Computed values

1. Ru (space group P6_3/mmc, #194), pair of substitutional silicon atoms on the Ru sublattice, 96-site supercell: RPBE on rescaled r2SCAN geometries (remark: the same calculation in r2SCAN missed its lab check on indium's pairs in Cu and Ag; the interaction reaches far, so further shells and periodic images may matter) binding energy Eb in the most energetically favorable arrangement identified (positive values indicate attraction) 0.079 eV